Calculations on an excess oxygen atom in a-Ti$_{42}$Si$_8$N$_{50}$ (in one cell, at the highest saddle of the easiest endless path, with nearby atoms Si 1.72, Ti 2.15, Ti 2.19, Ti 2.71 Å away, without zero-point energy) with r²SCAN (remark: not checked against measurements; a saddle's energy may be too low, if the glass itself settled; for H in metallic glasses such barriers are mostly above the measured ones; a learned potential made the glass) yield a per-atom activation energy of the permeation coefficient with spin-triplet O$_2$ gas as the reference of -1.35 eV and a diffusion barrier of 3.28 eV.
With HSE06 ΔSCF on r2SCAN geometries, we obtain for a pair made of a P atom occupying a C lattice site and an interstitial N atom in 4H-silicon carbide (4H polytype, charge 0, on the C site with 4 Si at 1.88 to 1.90 Å, atom: N with 1 C at 1.44 Å and 3 Si at 1.65 to 2.06 Å, part of the defect) (remark: such values missed their lab check) a N 1s binding energy minus that of nitrogen substituting for carbon in charge state +1 of -2.75 eV.
Calculations on the surface reaction MoI$_2$_ads → MoI_ads + I_ads on Mo(110) with 6.2 × 10¹⁴ cm⁻² of preadsorbed O (A = 1.12 nm²) with rev-vdW-DF2 (remark: this method puts whole depositions too far uphill; the layer rearranges into a higher form than its reference, and a lower one may exist) yield a reaction energy with each species adsorbed separately of 0.36 eV.
With PBEsol (partly with r2SCAN force constants) + T-matrix and Boltzmann transport, we obtain for a Fe atom occupying a Ge lattice site in zinc-blende GeSi in F-43m (ordered cell, 1 × 10²⁰ defects per cm³, each with charge -1 and 1 unpaired spin, no phonon scattering by free carriers) (remark: the same calculation in r2SCAN missed its lab check on dopants that give free carriers; leaves out scattering by the defect's spin or reorientation; rough, as its electronic state depends on the k-points; the real, disordered material conducts heat much less well) a reduction in lattice thermal conductivity at 300 K of 71 % and a defect contribution to the thermal resistivity at 300 K of 23 m K/kW.
With RPBE + dilute-defect thermodynamics, we obtain for interstitial Sc in ScAl in Pm-3m (having pushed one Al off its site) (remark: not checked against measurements; may not be converged with the cell's size; may depend on the cell's size; it's magnetic in only some functionals) an E$_f$,eff (low T, stoichiometric composition) of 3.74 eV.
With r²SCAN, we obtain for an O atom (bonded to 3 In; 3.14 Å from the defect) at interstitial H (charge +1; as a hydroxyl; nearest metals In at 2.6 Å, Zn at 2.6 Å, In at 2.7 Å, In at 3.1 Å and In at 3.2 Å) in amorphous oxide of In and Zn in the atomic ratio 2:1 (remark: such values missed their lab check; a learned potential made the glass; includes a lasting rearrangement of the glass) a ¹⁷O quadrupolar coupling constant C_Q of -4.41 MHz and a quadrupole asymmetry parameter η of 0.66.
Calculations on the reaction SiHCl2* → SiCl2* + H* on Si-terminated IrSi(011) (axes b < a < c) with optB88-vdW//rev-vdW-DF2 (remark: not checked against measurements) yield a reaction energy with each species adsorbed separately of -0.28 eV.
With rev-vdW-DF2, we obtain for single Ru atom on free-standing ML 1H-NbS$_2$ with one empty S column (where the adatom comes to rest) a QTAIM charge of Ru of -0.62 e, a Hirshfeld spin moment of Ru of 0.00 μB, a net spin magnetization of 0 μB and a shortest ruthenium–niobium distance of 2.40 Å.
Calculations on gaseous Ta(NtBu)Br2 (name: dibromo(tert-butylimido)tantalum) with binary-encounter-Bethe (BEB) theory on Hartree-Fock orbitals with an ωB97M-V threshold (remark: not checked against measurements; Hartree-Fock's electronic state may differ from DFT's) yield a total EI cross section (10 eV) of 0.229 Å², a total EI cross section (12 eV) of 0.827 Å², a total EI cross section (15 eV) of 3.68 Å², a total EI cross section (20 eV) of 9.46 Å², a total EI cross section (30 eV) of 17.1 Å² and a total EI cross section (50 eV) of 23.0 Å².
Calculations on the reaction of the OH⁻ anion with In(OH)$_2$(H$_2$O)–AsH$_2$ (model compound for InAs) that cleaves the In–As linkage in water (1 M etchant, +3 explicit H2O, hydrolytic cleavage) with ωB97M-V/SMD//B3LYP-D4 (remark: this method missed its lab check; includes the metal's uptake of water; the metal may hold too few waters) yield an electronic energy ΔE of the prereaction complex referenced to the free reactants of -117.1 kJ/mol, an electronic energy of the intermediate relative to the separated reactants (with the bond broken and no new group other than water on the metal) of -18.2 kJ/mol, an electronic energy ΔE of the second TS (transfer of H) measured from the separated reactants of 5.4 kJ/mol and an electronic energy change from the isolated reactants to the product complex of -52.6 kJ/mol.
Calculations on a full inhibitor layer of ethanol (bound by EtOH → C2H5O* + ½ H2) on Cu (111), bare (supercell area 1.48 nm², surface density 4.7 molecules per nm²) with r2SCAN+rVV10 yield a mean interatomic distance of the O-Cu bonds to the surface of 2.03 Å, a mean net Bader charge of the largest adsorbed fragment per molecule of -0.62 e and a change in surface dipole moment per simulation cell from the uninhibited surface (positive when its positive end faces outward) of 1.42 e Å.
With PBE0-D3(BJ)/SMD//B3LYP-D4, we obtain for the aqueous etching reaction in which HF acts with H$_3$PO$_4$ to split the Si–N bond of Si(OH)$_3$-N(SiH$_3$)$_2$ (a model cluster for Si3N4) (associative mechanism, 3 additional explicit waters, preformed etchant complex at 1 mol/L) (remark: this method missed its lab check) a G$_{rel}$ of the reactant complex (RC) at 25 °C, with the infinitely separated reactants set to zero of 12.9 kJ/mol, a first transition-state free energy referenced to the reactants at infinite separation (silicon–fluorine bond formation, 25 °C) of 57.2 kJ/mol, a ΔG(INT1, adduct) at 25 °C relative to separated reactants of 37.0 kJ/mol, a Gibbs energy ΔG at 25 °C of transition state 2 (2 hydrogen transfers) referenced to infinitely separated reactants of 36.3 kJ/mol, a free energy of intermediate 2 (an adduct) with respect to the isolated reactants at 25 °C of 27.7 kJ/mol and a free energy of the H-transfer transition state TS3 relative to the isolated reactants at 25 °C of 46.0 kJ/mol.